Compound	System	Functional	Remark	Conversion energy ΔE<sub>conv</sub> [eV]
amorphous SiO<sub>2</sub> with 1.4 free OH per nm²	reaction Si* + 2 In(CH3)3(g) → [2 In in Si's place, with 2 CH3 adsorbed]* + Si(CH3)4(g) at a top Si atom (originally bonded to 4 O), simulation cell with a 1.45 nm² cross-section parallel to the surface	r2SCAN+rVV10	not checked against measurements; a state may be metastable; another Si also takes a fifth neighbour, which the equation doesn't show; one patch of a glass that a learned potential made; the site is in a strained three-membered ring; the surface is metastable, as it has a lower form	-2.05